First-principles data

crystal	space group	case	functional	result	lab value
orthorhombic ZrZn2Ge2	Cmcm	-	DFT (r2SCAN)	crystal density 7.36 g cm⁻³; E_hull (compound itself excluded from the hull) 28 meV atom⁻¹; cohesive energy 3.63 eV/atom; Fermi-level density of states 0.28 per eV per atom	-
hexagonal UCoAl	P-62m	-	DFT (r2SCAN)	crystal density 10.68 g cm⁻³; E_hull (compound itself excluded from the hull) 69 meV atom⁻¹; cohesive energy 4.88 eV/atom; Fermi-level density of states 0.80 per eV per atom	-
monoclinic BiAl15As16S48	Cm	-	optB86b-vdW	crystal density 3.20 g cm⁻³; E_hull (compound itself excluded from the hull) 51 meV atom⁻¹	-
hexagonal Pt2Sn3	P6_3/mmc	-	r2SCAN+rVV10	crystal density 11.63 g cm⁻³; E_hull (compound itself excluded from the hull) -8 meV atom⁻¹; cohesive energy 5.05 eV/atom; Fermi-level density of states 0.29 per eV per atom	-
orthorhombic ThFe2SiC	Cmcm	-	r2SCAN+rVV10	crystal density 8.64 g cm⁻³; E_hull (compound itself excluded from the hull) -36 meV atom⁻¹; cohesive energy 6.18 eV/atom; Fermi-level density of states 0.14 per eV per atom	-
Ge3TeSe2	Cm	-	r2SCAN+rVV10	crystal density 5.66 g cm⁻³; E_hull (compound itself excluded from the hull) 55 meV atom⁻¹; cohesive energy 3.48 eV/atom	-
rhombohedral YCo12B6	R-3m	-	DFT (r2SCAN)	crystal density 7.71 g cm⁻³; E_hull (compound itself excluded from the hull) 22 meV atom⁻¹; cohesive energy 5.40 eV/atom; Fermi-level density of states 0.58 per eV per atom	-
tetragonal FeCrTeO6	P-42_1m	-	r2SCAN+U	crystal density 5.76 g cm⁻³; E_hull (compound itself excluded from the hull) 1 meV atom⁻¹	-
HfZrO4	P21/c	-	SCAN	crystal density 7.31 g cm⁻³	-
dehydroxylated pyrophyllite (Al2Si4O11)	P-1	-	r2SCAN+rVV10	crystal density 2.62 g cm⁻³; E_hull (compound itself excluded from the hull) 56 meV atom⁻¹; cohesive energy 6.52 eV/atom	-
trigonal Ba17Ca9SnO27	P3m1	-	PBE0	crystal density 5.39 g cm⁻³; E_hull (compound itself excluded from the hull) 106 meV atom⁻¹	-
ZrTi2	P6/mmm	no spin	r2SCAN+rVV10	crystal density 5.40 g cm⁻³; cohesive energy 5.23 eV/atom; Fermi-level density of states 0.983 per eV per atom	-
InTa7O19	P-6c2	-	DFT (r2SCAN)	crystal density 8.43 g cm⁻³; E_hull (compound itself excluded from the hull) 32 meV atom⁻¹; cohesive energy 7.11 eV/atom	-
tetragonal Tm3Ru2Cd	P4/mmm	-	DFT (r2SCAN)	crystal density 11.00 g cm⁻³; E_hull (compound itself excluded from the hull) -9 meV atom⁻¹; Fermi-level density of states 0.59 per eV per atom	-
orthorhombic LiNiCoS4	Imma	spin-paired calculation	DFT (r2SCAN)	crystal density 3.77 g cm⁻³; cohesive energy 3.91 eV/atom	-
monoclinic calcium metavanadate	C2/m	-	DFT (r2SCAN)	crystal density 3.10 g cm⁻³; E_hull (compound itself excluded from the hull) -11 meV atom⁻¹; cohesive energy 5.98 eV/atom	-
tetragonal LaPt5Ge2	I4/mmm	-	DFT (r2SCAN)	crystal density 15.15 g cm⁻³; E_hull (compound itself excluded from the hull) 285 meV atom⁻¹; cohesive energy 5.52 eV/atom; Fermi-level density of states 0.32 per eV per atom	-
trigonal Sr5Ta4O15	P-3c1	-	DFT (r2SCAN)	crystal density 7.27 g cm⁻³; E_hull (compound itself excluded from the hull) -15 meV atom⁻¹; cohesive energy 6.80 eV/atom	-
hexagonal Ni2In9	P6/mmm	-	r2SCAN+rVV10	crystal density 7.00 g cm⁻³; E_hull (compound itself excluded from the hull) 49 meV atom⁻¹; cohesive energy 3.12 eV/atom; Fermi-level density of states 0.24 per eV per atom	-
tetragonal magnesium germanium phosphide	I-42d	-	DFT (r2SCAN)	crystal density 2.99 g cm⁻³; E_hull (compound itself excluded from the hull) 4 meV atom⁻¹; cohesive energy 3.49 eV/atom	MgGeP2 (sphalerite, F-43m): density 2.92 g/cm³ (298 K, X-ray)
Hf4CoGa	P4/mcc	-	DFT (r2SCAN)	crystal density 12.40 g cm⁻³; E_hull (compound itself excluded from the hull) 51 meV atom⁻¹; cohesive energy 5.82 eV/atom; Fermi-level density of states 1.20 per eV per atom	-
InGa5N6	P3m1	-	DFT (r2SCAN)	crystal density 6.30 g cm⁻³; E_hull (compound itself excluded from the hull) 34 meV atom⁻¹; cohesive energy 4.30 eV/atom	-
orthorhombic WPd2	Immm	-	DFT (r2SCAN)	crystal density 14.81 g cm⁻³; E_hull (compound itself excluded from the hull) 44 meV atom⁻¹; cohesive energy 5.43 eV/atom; Fermi-level density of states 0.55 per eV per atom	-
Zr4BN2	Cmcm	-	r2SCAN+rVV10	crystal density 6.76 g cm⁻³; E_hull (compound itself excluded from the hull) 55 meV atom⁻¹; cohesive energy 7.08 eV/atom; Fermi-level density of states 0.31 per eV per atom	-
orthorhombic YTh4	Immm	-	DFT (r2SCAN)	crystal density 10.47 g cm⁻³; E_hull (compound itself excluded from the hull) 37 meV atom⁻¹; cohesive energy 5.54 eV/atom; Fermi-level density of states 1.35 per eV per atom	-
cubic TaGe	P2_13	-	DFT (r2SCAN)	crystal density 12.64 g cm⁻³; E_hull (compound itself excluded from the hull) 17 meV atom⁻¹; cohesive energy 6.20 eV/atom; Fermi-level density of states 0.31 per eV per atom	-
tetragonal Cu16Zn8Sn7ReS32	I-4	-	DFT (r2SCAN)	crystal density 4.73 g cm⁻³; E_hull (compound itself excluded from the hull) 32 meV atom⁻¹; cohesive energy 3.66 eV/atom	-
monoclinic K2TaNiSe4	C2/c	-	r2SCAN+rVV10	crystal density 4.66 g cm⁻³; E_hull (compound itself excluded from the hull) 27 meV atom⁻¹; cohesive energy 4.28 eV/atom	-
monoclinic RbNaCdO2	C2/c	-	r2SCAN+rVV10	crystal density 4.76 g cm⁻³; E_hull (compound itself excluded from the hull) -15 meV atom⁻¹; cohesive energy 3.15 eV/atom	-
rock-salt YAs	Fm-3m	-	DFT (r2SCAN)	crystal density 5.51 g cm⁻³; E_hull (compound itself excluded from the hull) -293 meV atom⁻¹; cohesive energy 5.32 eV/atom; Fermi-level density of states 0.08 per eV per atom	density 5.59 g/cm³ (298 K), cohesive energy 1043 kJ/mol (heats of formation)
tetragonal LaZn3In	I4mm	-	r2SCAN+rVV10	crystal density 7.15 g cm⁻³; E_hull (compound itself excluded from the hull) 27 meV atom⁻¹; cohesive energy 2.80 eV/atom; Fermi-level density of states 0.38 per eV per atom	-
InTe5	Cm	-	r2SCAN+rVV10	crystal density 6.66 g cm⁻³; E_hull (compound itself excluded from the hull) 97 meV atom⁻¹; cohesive energy 2.61 eV/atom; Fermi-level density of states 0.62 per eV per atom	-